{"formula": "AcFeO6Pb2", "sg": "R3", "case": "Pb-site Ge (site 2 of 2), sublattice concentration 1/6", "xc": "r2SCAN", "net μ_spin per cell [μ_B]": 15, "largest single-site spin moment (m_max) [μ_B]": 4.083}